Simulation summary

Pd2Si3 in P63/mmc
functional: rMS-RPBEl
density of states within about 0.2 eV of the Fermi level: 0.266 states/eV per atom

SrRhAl4Si2 in P4/mmm
functional: DFT-PBEsol
density of states within about 0.2 eV of the Fermi level: 0.226 states/eV per atom
shear modulus (Hill average): 57.21 GPa
Young's modulus (Hill average): 142.8 GPa
elastic constant C11: 165.0 GPa
elastic constant C12: 53.13 GPa
elastic constant C13: 63.21 GPa

TiPtSTe3 in Pm
functional: r2SCAN+D3(BJ)-ATM
density of states within about 0.2 eV of the Fermi level: 0.145 states/eV per atom

orthorhombic Ti3Sn
functional: DFT-HSE06
density of states within about 0.2 eV of the Fermi level: 0.612 states/eV per atom

tetragonal yttrium dicarbide, -2% (001) biaxial strain
functional: HISS
density of states within about 0.2 eV of the Fermi level: 0.210 states/eV per atom
mean Fermi velocity: 11.03 10⁵ m/s
energy relative to the unstrained cell: 9.912 meV/atom
mean in-plane stress, positive in tension: -6.066 GPa

Ni2CuAl in Fm-3m
functional: r2SCAN+rVV10
density of states within about 0.2 eV of the Fermi level: 0.559 states/eV per atom
mean Fermi velocity: 4.796 10⁵ m/s
Drude plasma energy (mean over directions): 6.329 eV
resistivity times mean free path, ρλ (mean over directions): 7.136 10⁻¹⁶ Ω m²
energy relative to the P4/mmm structure: 25.81 meV/atom

ZnNbF6 in P312, at 20 GPa
functional: DFT (LDA)
density of states within about 0.2 eV of the Fermi level: 1.069 states/eV per atom

Nb2TiNi in P4mm
functional: DFT-PBEsol
density of states within about 0.2 eV of the Fermi level: 0.978 states/eV per atom
Drude plasma energy (mean over directions): 3.175 eV
Drude plasma energy (in the basal plane): 3.276 eV
Drude plasma energy (along c): 2.965 eV
resistivity times mean free path, ρλ (mean over directions): 15.34 10⁻¹⁶ Ω m²
resistivity times mean free path, ρλ (in the basal plane): 14.22 10⁻¹⁶ Ω m²

NiCu3 in Pm-3m
functional: MN15-L
density of states within about 0.2 eV of the Fermi level: 0.473 states/eV per atom
mean Fermi velocity: 4.844 10⁵ m/s

rutile tungsten(IV) oxide, ε_biax = +1% in the (100) plane, all other strains zero
functional: WC
density of states within about 0.2 eV of the Fermi level: 0.264 states/eV per atom
energy relative to the unstrained cell: 4.536 meV/atom
mean in-plane stress, positive in tension: 6.382 GPa

RhPt3 in Pmmm
functional: PBEsol+SOC
density of states within about 0.2 eV of the Fermi level: 1.738 states/eV per atom
mean Fermi velocity: 2.789 10⁵ m/s

MgScTi2N in P4/mmm
functional: r2SCAN+SOC
density of states within about 0.2 eV of the Fermi level: 0.595 states/eV per atom

LaNiCu2 in R3m
functional: DFT-r2SCAN
density of states within about 0.2 eV of the Fermi level: 0.523 states/eV per atom
mean Fermi velocity: 3.733 10⁵ m/s

FeCoAl2 in Fm-3m
functional: DFT (LDA)
density of states within about 0.2 eV of the Fermi level: 0.901 states/eV per atom
mean Fermi velocity: 2.939 10⁵ m/s

Ta4CuNiAl4 in Amm2
functional: DFT-r2SCAN
density of states within about 0.2 eV of the Fermi level: 0.570 states/eV per atom

SrPtGa2Si in I4mm
functional: DFT-PBEsol
density of states within about 0.2 eV of the Fermi level: 0.404 states/eV per atom
shear modulus (Hill average): 33.72 GPa
Young's modulus (Hill average): 89.50 GPa
elastic constant C11: 110.1 GPa
elastic constant C12: 64.11 GPa
elastic constant C13: 73.48 GPa

Ca2Fe2Ge2C in C2/m
functional: DFT-PBEsol
density of states within about 0.2 eV of the Fermi level: 0.458 states/eV per atom
shear modulus (Hill average): 57.70 GPa
Young's modulus (Hill average): 141.6 GPa
Poisson's ratio (Hill average): 0.227
longitudinal speed of sound in a polycrystal: 5.646 km/s
transverse speed of sound in a polycrystal: 3.357 km/s

VIrRh in P63/mmc
functional: DFT-r2SCAN
density of states within about 0.2 eV of the Fermi level: 0.785 states/eV per atom

Ti2ZnGa in P4/mmm
functional: DFT-PBEsol
density of states within about 0.2 eV of the Fermi level: 0.897 states/eV per atom
mean Fermi velocity: 2.908 10⁵ m/s
shear modulus (Hill average): 59.00 GPa
Young's modulus (Hill average): 153.3 GPa
elastic constant C11: 184.8 GPa
elastic constant C12: 80.61 GPa

YNi4Si in Cmmm, fixed YNi4Al cell
functional: DFT-HSE06
density of states within about 0.2 eV of the Fermi level: 0.432 states/eV per atom

ZnLaRu2Ge2 in P4mm
functional: DFT-r2SCAN
density of states within about 0.2 eV of the Fermi level: 0.367 states/eV per atom
Drude plasma energy (mean over directions): 2.940 eV
Drude plasma energy (in the basal plane): 3.045 eV
Drude plasma energy (along c): 2.719 eV
resistivity times mean free path, ρλ (mean over directions): 24.75 10⁻¹⁶ Ω m²
resistivity times mean free path, ρλ (in the basal plane): 22.30 10⁻¹⁶ Ω m²

BaAgSi6 in P4/mmm
functional: HISS+SOC
remark: doubtful
density of states within about 0.2 eV of the Fermi level: 0.262 states/eV per atom

PdAu2Zn2 in R-3m, at 3 GPa
functional: MS0
density of states within about 0.2 eV of the Fermi level: 0.202 states/eV per atom

Hf2TiTe6 in P-3m1, -1% biaxial strain in the (0001) plane
functional: HSE06+D3(BJ)
density of states within about 0.2 eV of the Fermi level: 0.257 states/eV per atom
energy relative to the unstrained cell: 1.989 meV/atom
mean in-plane stress, positive in tension: -1.038 GPa

HfNi5 in Cmmm, fixed HfPd5 cell
functional: DFT-HSE06
density of states within about 0.2 eV of the Fermi level: 0.403 states/eV per atom
spin polarisation near the Fermi level: -4.28 %
largest spin moment on one atom: 0.972 μB

GdSnAl3 in I4mm
functional: DFT-r2SCAN
density of states within about 0.2 eV of the Fermi level: 0.536 states/eV per atom
spin polarisation near the Fermi level: 27.36 %
elastic constant C11: 91.52 GPa
elastic constant C12: 60.80 GPa
elastic constant C13: 49.97 GPa
elastic constant C33: 87.99 GPa

Cd2STe in R-3m, at 2 GPa
functional: r2SCAN+rVV10
density of states within about 0.2 eV of the Fermi level: 0.191 states/eV per atom
mean Fermi velocity: 4.884 10⁵ m/s

V4As2CN in P-3m1, fixed V4Au2CN cell
functional: DFT-r2SCAN
density of states within about 0.2 eV of the Fermi level: 1.025 states/eV per atom

AuAgIn3Sn in Pmm2
functional: DFT-r2SCAN
density of states within about 0.2 eV of the Fermi level: 0.350 states/eV per atom

MoAlOCl4 in C2, on the lattice of MoTlOCl4
functional: DFT-HSE06
density of states within about 0.2 eV of the Fermi level: 0.062 states/eV per atom
spin polarisation near the Fermi level: 100 %
largest spin moment on one atom: 1.949 μB

Mo2GaC in R-3m, fixed Cr2GaC cell
functional: DFT-PBEsol
remark: doubtful: it relaxed to a cell whose proportions differ from the given one's by over 8%
density of states within about 0.2 eV of the Fermi level: 0.793 states/eV per atom
mean Fermi velocity: 3.789 10⁵ m/s

ZrPt2Se3Te3 in P3m1
functional: rev-vdW-DF2
density of states within about 0.2 eV of the Fermi level: 0.252 states/eV per atom